Simulation summary

With HSE06, we obtain for trigonal Be3Zn5S5Se3 in P3m1 a calculated smallest direct gap of 2.834 eV.
Calculations on triclinic P4SeS in P-1 with r2SCAN+D3(BJ) (remark: doubtful) yield an electron band mass of 0.25 mₑ.
Calculations on triclinic TlInCl4Br2 in P1 with HSE06+D3 yield a calculated energy band gap of 3.2 eV.
Calculations on Cd3ZnTeS3 in Pmm2 with rSCAN yield a direction-averaged hole mass m_h (harmonic mean) of 0.302 mₑ.